Compound	Case	Functional	Remark	Result
Th at the Ir Σ11 (113) symmetric tilt GB with [1-10] tilt axis (fcc)	A = 0.86 nm² per solute	PBEsol	the same calculation in r2SCAN missed its lab check	ΔE_seg for the most stable segregation site, bulk Ir substitutional reference (negative = attractive) -1.17 eV
O segregant at the Al-terminated Ir(111)/α-Al2O3(0001) coincidence interface	1 solute per 0.77 nm², 3:1 surface unit cell match, twist angle 30°, Al2O3 strain -1.1% and -1.1%	RPBE	not checked against measurements; an idealized interface, with no sites tried inside the Al2O3; the cell's two interfaces act on each other across the thin layer	ΔE_seg for the most stable segregation site, bulk Ir substitutional reference (negative = attractive) -1.69 eV
S at the Ir/TiN coincidence phase boundary with (111) planes facing each other and Ti-terminated TiN	1 solute per 1.02 nm², 16:13 surface unit cell match, twist angle 13.9°, TiN strain 0.8% and 0.8%	r2SCAN	not checked against measurements; an idealized interface, with no sites tried inside the TiN	ΔE_seg for the most stable segregation site, bulk Ir substitutional reference (negative = attractive) -1.01 eV
P at the metal/ceramic-type coincidence boundary joining Ir(111) to the Si-terminated (111) face of 3C-SiC	1 solute per 0.77 nm², 4:3 surface unit cell match, twist angle 30°, SiC strain 1.9% and 1.9%	RPBE	not checked against measurements; an idealized interface, with no sites tried inside the SiC	ΔE_seg for the most stable segregation site, bulk Ir substitutional reference (negative = attractive) -1.28 eV
Th at the Ir(111)/bcc Ta(110) coincidence interface	one impurity atom per 0.77 nm², near-coincidence match of 6:5 surface cells, in-plane rotation 19.5°, misfit accommodated by straining the tantalum 0.8% and -1.3%	PBEsol	not checked against measurements; an idealized interface, with no sites tried inside the Ta	ΔE_seg for the most stable segregation site, bulk Ir substitutional reference (negative = attractive) -0.73 eV
Si at the Ir/TaN coincidence phase boundary, (111) plane of Ir against the Ta-terminated (0001) plane of WC-type TaN	solute occupying the most compressed Ir site, one per 1.02 nm², surface cells matched 16:13, rotated by 13.9°, TaN strained 2.7% and 2.7%	r2SCAN	not checked against measurements; an idealized interface, with no sites tried inside the TaN	E_seg vs. substitutional solute in bulk Ir (E_seg < 0: segregation favored) -0.08 eV
Th impurity at a coherent Ir(111)–Ru(0001) interface	one impurity atom per 0.77 nm², near-coincidence match of 1:1 surface cells, in-plane rotation 0°, misfit accommodated by straining the ruthenium 0.5% and 0.5%	r2SCAN	not checked against measurements; an idealized interface, with no sites tried inside the Ru	ΔE_seg for the most stable segregation site, bulk Ir substitutional reference (negative = attractive) 0.00 eV
F segregant at the coincidence interface between Ir(111) and β-Si3N4(0001)	ground-state interstitial site, one solute per 1.60 nm² of interface, 25:3 surface-cell match, rotation angle 30°, Si3N4 under 3.2% and 3.2% in-plane strain	r2SCAN	not checked against measurements; an idealized interface, with no sites tried inside the Si3N4	E_seg vs. substitutional solute in bulk Ir (E_seg < 0: segregation favored) -4.21 eV
Ti segregant at the O-terminated Ir(111)/SiO2(0001) coincidence interface (SiO2 as α-quartz)	substituting for Ir 0.2 Å from the interface plane, towards the SiO2, one solute atom per 0.83 nm², matched at 13:4 surface cells, rotated by 13.9°, SiO2 strained by -0.4% and -0.4%	r2SCAN	not checked against measurements; an idealized interface, with no sites tried inside the SiO2; the partner has distorted; the solute relaxes over 1 Å off that site	E_seg vs. substitutional solute in bulk Ir (E_seg < 0: segregation favored) -2.05 eV
O at the Ir(111)/N-terminated wurtzite AlN(000-1) coincidence interface	1 solute per 0.77 nm², 4:3 surface unit cell match, twist angle 30°, AlN strain 1% and 1%	RPBE	not checked against measurements; an idealized interface, with no sites tried inside the AlN; a lower, rearranged form isn't counted	ΔE_seg for the most stable segregation site, bulk Ir substitutional reference (negative = attractive) -1.92 eV